Computed values

Task: estimate the r2SCAN+rVV10//rev-vdW-DF2 result for the reaction TiCp(NH)* → Ti(Cp)* + NH* on N/Ti-terminated TiN(100) (remark: this method puts whole depositions too far uphill).
Answer: ΔE_rxn (species adsorbed separately) 2.23 eV

Q: What does rev-vdW-DF2 give for atomic C adsorbed on Si-terminated tetragonal MoSi2(112) (remark: the surface itself rearranges)?
A: The net Bader charge of the adsorbate is -1.96 e, the work function change upon adsorption at one adsorbate per 1.24 nm² is 0.09 eV and the highest harmonic vibrational frequency of the adsorbate is 815 cm⁻¹.

Q: What does r2SCAN+rVV10 give for wurtzite GaN with zirconium substituted on 18.8% of cation sites and a compensating cation-vacancy concentration of 6.25% of cation sites (unstressed, disorder represented by a single Ga36Zr9N48 quasirandom cell) (remark: not checked against measurements)?
A: The longitudinal acoustic velocity along c (open circuit) is 7.07 km/s.

Q: What does CCSD(T)//PBE0-D3(BJ) give for the gas-phase reaction Ga(NHtBu)3 → Ga(NH2)(NHtBu)2 + Me2C=CH2 (remark: not checked against measurements)?
A: The heat of reaction at 298 K (ΔH, negative if exothermic) is 61.9 kJ/mol.

Q: What does r2SCAN+rVV10 give for an inhibitor layer of pivalic acid (bound by tBuCOOH + OH* → C5H9O2* + H2O) on amorphous SiO2 surface with an OH density of 4.1 nm⁻² (cell footprint 1.45 nm²) (remark: this method missed its lab check on layers' densities and losses; one patch of a glass that a learned potential made; the slab has a lower form)?
A: The reaction energy per additional molecule on increasing the coverage from 0 to 0.7 nm⁻² is -0.32 eV, the reaction energy per additional molecule on increasing the coverage from 0.7 to 1.4 nm⁻² is -0.15 eV, the reaction energy per additional molecule on increasing the coverage from 1.4 to 2.1 nm⁻² is 0.17 eV, the reaction energy per additional molecule on increasing the coverage from 2.1 to 2.8 nm⁻² is 0.12 eV and the reaction energy per additional molecule on increasing the coverage from 2.8 to 3.4 nm⁻² is 1.29 eV.

Task: estimate the HSE06 ΔSCF result for a Si atom (bonded to 4 Si at 2.38 to 2.54 Å; 1.4 Å from the defect's centre; 0.3 Å into the Si0.75Ge0.25 from the interface) at an O vacancy (charge 0; 0.9 Å into the amorphous SiO2 from the interface) in a stack of SiO2 on Si0.75Ge0.25(110) strained to Si (remark: atoms' shifts narrowly missed their lab check; one small model of the interface; the frozen core made Si's shifts 12% too large in test molecules).
Answer: Si 2p core-level shift (CLS) from the mean binding energy inside the Si0.75Ge0.25 in the absence of the defect 0.40 eV

Q: What does r2SCAN+rVV10//rev-vdW-DF2 give for the surface reaction NH2(ads) + O(ads) → NH(ads) + OH(ads) on Si-terminated PtSi(011) (lattice parameters b < a < c) (remark: not checked against measurements; the surface itself rearranges)?
A: The ΔE_rxn (species adsorbed separately) is 0.34 eV.

Task: estimate the CCSD(T)//ωB97X-D3(BJ) result for the gas-phase addition MoOCl4 + NH3 → Mo(NH2)(OH)Cl4 (remark: not checked against measurements; its basis overbinds saddles with such heavy atoms, so the barrier is probably too low).
Answer: enthalpy of activation at 298 K (singlet pathway, from separated reactants) 154.2 kJ/mol

Q: What does r2SCAN+rVV10//rev-vdW-DF2 give for Ta–ligand bond scission (Ta((CH3)3CNH)(NH2)* → Ta(NH2)* + (CH3)3CNH*) on the N termination of ε-TaN(10-11) (remark: this method puts whole depositions too far uphill)?
A: The ΔE_rxn (species adsorbed separately) is 0.02 eV.

Task: estimate the r²SCAN result for an O atom (bonded to 1 In, 1 Ga and 1 Zn at 1.83 to 2.08 Å) in amorphous InGaZnO_x (In/Ga/Zn molar ratio 3/1/2) (pristine, quenched model 7) (remark: such values missed their lab check; a learned potential made the glass).
Answer: ¹⁷O NMR quadrupolar coupling parameter C_Q 5.05 MHz and η (EFG) 0.09

Task: estimate the r²SCAN result for an O atom (bonded to 1 In and 2 Zn; to 1 In, 2 Ga and 1 Zn without the defect; 2.66 Å from the defect) at an O vacancy (charge +2; the missing O was bonded to 2 In and 2 Zn; nearest metals Zn at 2.3 Å, Zn at 3.1 Å, In at 3.1 Å and In at 3.2 Å) in low-density amorphous InGaZnO4 (5.24 g/cm³) (remark: such values missed their lab check; a learned potential made the glass).
Answer: ¹⁷O NMR quadrupolar coupling parameter C_Q 4.98 MHz and η (EFG) 0.59

Task: estimate the scalar-relativistic r2SCAN result for the Cr–Ta pair (neutral atoms, isolated) (lowest state found, φ defined by V(r) = (Z_1Z_2e²/4πε_0r)φ(r)) (remark: not checked against measurements).
Answer: screening function φ(0.3 Å) 0.115, screening function φ(0.35 Å) 0.0895, screening function φ(0.4 Å) 0.0694, screening function φ(0.45 Å) 0.0543, screening function φ(0.5 Å) 0.0430 and screening function φ(0.6 Å) 0.0278